Simulation summary

Calculations on fluorine-assisted abstraction H2O* + F* → HF* + OH* on Mo(110) precovered with 10.7 F per nm² (cell cross-section 1.12 nm^2) with r2SCAN+rVV10//rev-vdW-DF2 (remark: the same calculation in rev-vdW-DF2 missed its lab check on clean surfaces' barriers; the layer has a lower arrangement that the search missed; the layer rearranges into a higher form than its reference, and a lower one may exist) yield an energy of the transition state less that on the clean surface, both relative to the gas of 0.18 eV.
With optB88-vdW//rev-vdW-DF2, we obtain for the dissociation of adsorbed RuO4 into adsorbed RuO3 and O on NH-precovered Ru(0001) (7.9 NH per nm²) (cell cross-section 1.02 nm^2) (remark: the same calculation in rev-vdW-DF2 missed its lab check on clean surfaces' barriers; the layer rearranges into a higher form than its reference, and a lower one may exist; the clean surface's value is doubtful; the top lies below the separated reactants or products) an energy of the transition state less that on the clean surface, both relative to the gas of 1.04 eV.